Task: estimate the PBEsol at r²SCAN's lattice result for hydrogen in an interstitial position next to silicon-site carbon (Hᵢ–C_Si) in zinc-blende SiGe (ordered alloy, charge state 0, C_3v symmetry).
Answer: bond length H-C (at the defect, 64-site cell, one k-point) 1.125 Å